{"compound": "Mg4MnO5", "space_group": "C2/m", "method": "r²SCAN+U", "energy above hull [meV/atom]": 16, "density [g/cm³]": 3.99}
{"compound": "Zr9Ir7In14", "space_group": "Fm-3m", "method": "r²SCAN", "net spin moment (with spin-orbit coupling) [μB per formula unit]": 0.13}
{"compound": "Y5RuSi2", "space_group": "Pbam", "system": "99Ru Mössbauer spectrum", "method": "r²SCAN", "isomer shift against Ru metal (Ru) [mm/s]": 0.33, "quadrupole coupling (Ru) [mm/s]": -1.11, "field gradient Vzz (Ru) [×10²¹ V/m²]": -14.4, "field gradient's asymmetry (Ru)": 0.52}
{"compound": "Cs2MoO2F4", "space_group": "Cmc2_1", "method": "r²SCAN", "electron mass (along c) [m_e]": 34}
{"compound": "Co2CrTe6", "space_group": "R3", "method": "r²SCAN", "resistivity times mean free path along worst axis [×10⁻¹⁶ Ω m²]": 55.9}
{"compound": "Ba2AuIn3Al4", "space_group": "P-4m2", "method": "r²SCAN", "volume [Å³ per atom]": 26}
{"compound": "LaMnGa6", "space_group": "P4/mmm", "method": "r²SCAN", "unscreened plasma energy of free electrons [eV]": 4.55, "least unscreened plasma energy over polarisations [eV]": 4.15, "lowest plasmon [eV]": 14.08, "plasmonic quality −ε1/ε2 at 633 nm": 0.08, "sunlight absorbed by an opaque piece [%]": 37, "daylight through a 10 nm film [%]": 18}
{"compound": "MoPt2Cu", "space_group": "Pmmm", "method": "r²SCAN", "mean Bader basin volume (Mo) [Å³]": 12.7, "mean Bader basin volume (Pt) [Å³]": 17.0, "mean Bader basin volume (Cu) [Å³]": 10.7}
{"compound": "Ca4YS5", "space_group": "I4/mmm", "method": "r²SCAN", "electrons per atom (filled shells, Y 4d)": 2.1, "electrons per atom (filled shells, S 3p)": 5.3, "band centre from the Fermi level (filled shells, S 3p) [eV]": -4.60}
{"compound": "BaSn2F6", "space_group": "C2/c", "method": "r²SCAN", "hole mass (along b) [m_e]": 1.4, "hole mass (at 7° from the normal to the bc plane) [m_e]": 1.5, "hole mass (at 7° from c) [m_e]": 3.0}
{"compound": "ZrTi2", "space_group": "Cmcm", "method": "r²SCAN", "permittivity at 633 nm (ε1)": 0.35, "permittivity at 633 nm (ε2)": 27}
{"compound": "IrAl2", "space_group": "Pnma", "method": "r²SCAN", "formation energy [eV per atom]": -0.8}
{"compound": "Y6AsTe2Se3", "space_group": "C2/m", "method": "r²SCAN+rVV10", "permittivity at 633 nm (ε1)": -1.6, "permittivity at 633 nm (ε2)": 3.9}
{"compound": "GdTbAg2Se4", "space_group": "Cmm2", "method": "HSE06", "remark": "4f levels left out", "computed band gap [eV]": 1.8}
{"compound": "Ta5W2", "space_group": "R-3m", "method": "r²SCAN", "shear modulus [GPa]": 79.5, "Young's modulus [GPa]": 214, "Poisson ratio": 0.34, "density [g/cm³]": 17.4, "hydrostatic bulk modulus [GPa]": 229, "universal anisotropy index": 0.08}
{"compound": "CaMgZn", "space_group": "Pbcm", "method": "r²SCAN", "mean Bader basin volume (Ca) [Å³]": 16.7, "mean Bader basin volume (Mg) [Å³]": 13.6, "mean Bader basin volume (Zn) [Å³]": 43.5}